* monoclinic NbI<sub>3</sub>Cl(023) surface in #12: r²SCAN+rVV10 (remark: perhaps lowered by a distortion) surface formation energy 0.17 J/m2
* orthorhombic RhIrB (rhodium iridium boride) in #62, (110)-oriented surface: r²SCAN work function 5.06 eV